Simulation summary

Crystal & Space group & Theory & Result \\
\hline
Ag4CuNiAl2Te8 & C2 & PBEsol & average DOS within approximately ±0.4 eV of the Fermi level 0.585 states/eV per atom; formation energy referenced to the I$\bar{4}$ phases of Ag$_{2}$CuAlTe$_{4}$ and Ag$_{2}$NiAlTe$_{4}$ -0.917 meV atom⁻¹ \\
SrLa$_{2}$Ag & P4mm, #99 & WC & average DOS within approximately ±0.4 eV of the Fermi level 1.234 states/eV per atom \\